Simulation summary

Within DFT (PBE), Co<sub>2</sub>Ni<sub>2</sub>CuPd in P3m1, #156 (uniaxial [0001] strain of -2%) is found to have a mean atomic volume of 11.8 Å^3/atom.